Calculated properties

clean Ir(111) surface, surface Ir atom (bonded to 9 Ir, and to C and Co of the adsorbate; level with the adsorbate-free surface's top heavy atom) beside intact adsorbed CoCp(CO)2, surface coverage 0.98 nm⁻² / PBEsol ΔSCF on r²SCAN+rVV10 geometries (remark: its lab check passed, but had no case like this; partly dissociated, with a bond stretched by over 18%; at best metastable, as a reacted form is lower) / core-level Ir 4f7/2 binding energy (from the Fermi level, calibrated to one measured line) 60.62 eV / core-level Ir 4f7/2 binding-energy shift (relative to the substrate's own line) -0.19 eV